Computed values

According to r2SCAN+U+rVV10 fit to orders, TcMnO<sub>3</sub> in R3c (transition: Néel) has a mean-field Néel temperature by the fit to orders of 685 K.
At the DFT (r2SCAN) level, Ta<sub>3</sub>C<sub>2</sub> in P-3m1 shows a volume of 12.8 Å³ per atom.
At the r2SCAN+rVV10 level, NpB<sub>2</sub>O<sub>6</sub> in C2 (remark: the magnetic order is undecided) shows a largest atomic moment of 0.78 μB, a magnetisation of 0.00 T and a lead of parallel spins over the best other order of 0.0 meV per magnetic atom.
According to DFT (r2SCAN), Au<sub>7</sub>NaRb<sub>2</sub> in P3m1 has a calculated band gap of 0.00 eV.